Q: What does r²SCAN+rVV10 give for C$_4$H$_{10}$F$_4$GeS$_2$ (space group P2$_1$/c, monoclinic) (at 4.5 GPa) (remark: doubtful)?
A: The directionally averaged hole effective mass (harmonic mean) is 7.728 m₀.

Task: estimate the rev-vdW-DF2 result for Hf$_3$S$_4$Te$_2$ (space group P3m1, trigonal).
Answer: V/N 25 Å^3/atom

Task: estimate the GGA-PBEsol result for Zr$_6$CuBi$_2$ (space group P$\bar{6}$2m, hexagonal).
Answer: E$_f$ -0.4 eV atom⁻¹

Task: estimate the GGA-PBEsol result for ordered Y$_2$S$_{0.5}$Te$_{2.5}$ (space group C2/m, monoclinic).
Answer: unit-cell parameter a 18.31 Å, b lattice parameter 4.162 Å, c-axis lattice parameter 8.384 Å, theoretical density 5.479 g cm⁻³, mean nearest-neighbour distance 2.942 Å and conventional unit-cell parameter β 103.4 degrees

Task: estimate the PBEsol+SOC result for HfVO$_4$ (space group P$\bar{4}$2$_1$m, tetragonal) (on the lattice of HfNbO4).
Answer: magnetic moment per atom 0.2 μB/atom

Q: What does HSE give for Mg$_2$LaZnSb$_3$ (space group P6$_3$/mmc, hexagonal)?
A: The theoretical density is 4.862 g cm⁻³, the mean nearest-neighbour distance is 2.842 Å, the unit-cell parameter a is 4.576 Å, the c-axis lattice parameter is 23.29 Å and the mean first-shell distance at the Sb site is 2.793 Å.

Q: What does GGA-PBEsol give for Zr$_8$Cu$_2$FeNi (space group P422, tetragonal)?
A: The computed bandgap is 0.0 eV.

Task: estimate the MACE-MPA-0 (machine-learned potential) result for IrNi$_5$ (space group P$\bar{6}$2m, hexagonal) (-0.75% biaxial strain in the (0001) plane).
Answer: V/N 11 Å^3/atom

Q: What does HSE give for Ba$_2$Pt$_4$Sn$_3$Bi (space group P$\bar{4}$m2, tetragonal)?
A: The computed bandgap is 0.0 eV.

Q: What does r²SCAN give for Ag$_6$Pd (space group R$\bar{3}$, rhombohedral)?
A: The B$_0$ is 113 GPa.

Task: estimate the r²SCAN result for Ba$_2$PbWO$_6$ (space group C2/m, monoclinic).
Answer: E$_f$ -2.6 eV atom⁻¹

Task: estimate the LAK result for B11 TiAg (space group P4/nmm, tetragonal) (+1.6% uniaxial strain along [110], other dimensions held).
Answer: DOS within ~0.2 eV of E$_F$ 0.365 states/eV per atom